Q: What does PBEsol+D3 give for RbLaSe₂ in No. 166 (lattice parameters set to RbLaS₂ values)?
A: The Debye temperature derived from elastic moduli is 230.2 K.

Task: estimate the HSE06+D3 result for ordered GaTe₀.₅Se₀.₅ in No. 187.
Answer: atomic volume 28.0 Å³ per atom

Q: What does optB88-vdW give for C3H6N6O5 in P21/c (at 1.5 GPa)?
A: The computed min. direct gap is 1.976 eV.

Task: estimate the PBEsol result for Dy₄SiSe₃ in No. 139 (remark: doubtful: the run may have ended in a false, metastable or unconverged electronic or spin state).
Answer: volumetric mass density 7.947 g/cm^3, average nearest-neighbor distance 2.868 Å, unit-cell edge length a 5.752 Å, cell parameter along the c axis 11.56 Å and average distance from the Dy site to its 6 nearest neighbors 2.881 Å

Task: estimate the r2SCAN result for ordered Cd₀.₁₂₅Mg₀.₈₇₅S₀.₇₅Se₀.₂₅ in No. 156.
Answer: atomic volume 23.8 Å³ per atom

Task: estimate the r2SCAN result for CdAl₄Se₇ in No. 15.
Answer: conduction-band effective mass 0.20 m₀

Task: estimate the PBEsol result for ScVFe₂C in No. 123.
Answer: formation energy from the elements -0.16 eV per atom

Task: estimate the vdW-DF result for Zr₄Ti₂WBi in No. 38.
Answer: density of states within about 0.2 eV of the Fermi energy 0.886 states/eV per atom

Q: What does PBEsol give for NaCa₃Ta₄N₈ in No. 166 (ε_[112̄0] = -0.75%, uniaxial)?
A: The density of states within about 0.4 eV of the Fermi energy is 0.281 states/eV per atom, the strain energy is 0.855 meV per atom and the uniaxial normal stress (compression negative) is -2.962 GPa.

Q: What does HSE06 give for Ti₃Ge₂SiN₈ in No. 160 (lattice parameters set to Sn₃Ge₂SiN₈ values)?
A: The computed min. direct gap is 0.571 eV.

Q: What does r2SCAN+rVV10 give for Nb₂AgTe₄ in No. 156?
A: The unit-cell edge length a is 3.740 Å, the cell parameter along the c axis is 15.05 Å, the volumetric mass density is 7.326 g/cm^3 and the average nearest-neighbor distance is 2.763 Å.

Q: What does HSE12+SOC give for CsBe2I5 in C2?
A: The computed energy gap is 5.04 eV.

Task: estimate the PET-OMat-S (machine-learned potential) result for LaRuCrSi₂ in No. 119.
Answer: atomic volume 17.9 Å³ per atom

Q: What does rVV10 give for C₂₀H₁₇ClN₂O₄ in No. 1 (at p = 2 GPa) (remark: doubtful)?
A: The directionally averaged hole effective mass (harmonic mean) is 2.761 m₀.

Q: What does PET-OMat-S+D3(BJ) (machine-learned potential) give for KTaI₆ in No. 12?
A: The atomic volume is 41.0 Å³ per atom.

Q: What does HSE06 give for C₄H₂₄Cl₂N₈NiO₈S₄ in No. 2?
A: The largest local magnetic moment (spin contribution) is 1.666 μB.